crystal; symmetry; system; theory; remark; E_form [eV]
BaAg2Al2; P4/nmm; neutral O interstitial, 30-atom cell, from the pure elements; vdW-DF-C09; doubtful: it includes the strain energy of another functional's geometry; -4.12
LiFeO3; R-3; neutral Li-on-Fe antisite, 40-atom cell, from the pure elements; GGA-PBEsol; -; 4.80
tetragonal Ba2SnBi2; P4/mbm; H(i)^0, 30-atom cell, from the pure elements; r2SCAN+SOC; doubtful: it includes the strain energy of another functional's geometry; 0.38
trigonal Hf2TaS4Se2; P3m1; Se(Ta)^0, 36-atom cell, from the pure elements; HSE; doubtful: it includes the strain energy of another functional's geometry; 3.71
rhombohedral Pb8SSe3Te4; R-3m; Va(Pb)^0 (next to 3 Se and 3 Te), 32-atom cell, from the pure elements; BEEF-vdW; doubtful: it includes the strain energy of another functional's geometry; 2.02
Ba2H3I; P-3m1; neutral Ba vacancy, 24-atom cell, from the pure elements; r²SCAN; -; 3.79
cubic Mo3Ni; Pm-3n; Va(Mo)^0, 32-atom cell, Mo-rich; r²SCAN; -; 2.70
Ga3AlN2P2; P1; neutral N vacancy (site 3 of 4), 32-atom cell, from the pure elements; PET-MAD-S 1.6 (machine-learned potential); -; 2.27